First-principles data

In4Ga3AlAs8 in Pm, neutral In vacancy (site 3 of 4), 32-atom cell; LDA (remark: doubtful: the moment doesn't fit the electron count, so bands are partly filled on this k-mesh); net μ_spin per cell: 0.852 Bohr magnetons; maximum site-projected spin moment: 0.363 Bohr magnetons
delafossite AgInO2 in #166, W at the Ag position, 1 in 7; PBEsol+SOC (remark: doubtful: the moment doesn't fit the electron count, so bands are partly filled on this k-mesh); net μ_spin per cell: 1.602 Bohr magnetons; maximum site-projected spin moment: 0.916 Bohr magnetons; magnitude of the largest atomic orbital magnetic moment: 0.527 Bohr magnetons
trigonal ZrSn2S6 in #162, As at the S position, 1 in 18; r2SCAN+D3(BJ); net μ_spin per cell: 1 Bohr magnetons; maximum site-projected spin moment: 0.461 Bohr magnetons
L12 CrPt3 in Pm-3m, Sb substituting for Cr, 1 in 8; optB86b-vdW (remark: doubtful); net μ_spin per cell: 19.8 Bohr magnetons
delafossite LaCuO2 in #166, Be at the Cu position, 25% Be; LAK (remark: doubtful: the moment doesn't fit the electron count, so bands are partly filled on this k-mesh); net μ_spin per cell: 0.810 Bohr magnetons; maximum site-projected spin moment: 0.032 Bohr magnetons
monoclinic ordered Mg0.125Zn0.875O in #8, neutral vacant Zn site (site 6 of 7), 32-atom cell; r2SCAN+rVV10; net μ_spin per cell: 1.939 Bohr magnetons; maximum site-projected spin moment: 0.406 Bohr magnetons
rhombohedral Ba2AuO2I in #166, neutral vacant Au site, 24-atom cell; LDA; net μ_spin per cell: 1.006 Bohr magnetons; maximum site-projected spin moment: 0.078 Bohr magnetons
PbHfO3 in P21/m, Sb substituting for Pb, 12.5% Sb; HSE06 (remark: doubtful); net μ_spin per cell: 0.000 Bohr magnetons; maximum site-projected spin moment: 0.000 Bohr magnetons
tetragonal Cu2CoGeS4 in #121, Ag at the Cu position, 1 in 8; r2SCAN+rVV10 (remark: not the ground state); net μ_spin per cell: 12 Bohr magnetons; maximum site-projected spin moment: 2.316 Bohr magnetons
Ti3SiO8 in Pm, V substituting for Ti (site 3 of 3), 1 in 6; r2SCAN; net μ_spin per cell: 1 Bohr magnetons; maximum site-projected spin moment: 0.770 Bohr magnetons
CuAu-ordered CuAlS2, Co at the Cu position, 1 in 16; PBEsol+SOC; net μ_spin per cell: 1.998 Bohr magnetons; maximum site-projected spin moment: 1.633 Bohr magnetons; magnitude of the largest atomic orbital magnetic moment: 0.019 Bohr magnetons
α-PbO2-type MnF2, Al at the Mn position, 1 in 8; r2SCAN+rVV10 (remark: doubtful: the moment doesn't fit the electron count, so bands are partly filled on this k-mesh); net μ_spin per cell: 4.999 Bohr magnetons; maximum site-projected spin moment: 4.385 Bohr magnetons